When ZrSnTe4 [#36] (+2.25% uniaxial strain along [010], other dimensions held) is calculated with B1WC, the calculated VBM–CBM gap is 0.9 eV. We ran LDA on HfCo2NiSi5 [#156] and found that its density of states within about 0.2 eV of the Fermi energy is 0.397 states/eV per atom. When SiBiSe3 [R-3] is calculated with evGW@r2SCAN, the calculated VBM–CBM gap is 1.7 eV. We ran PBEsol+DMFT on MoFe2Pt3 [#123] and found that its calculated VBM–CBM gap is 0.0 eV.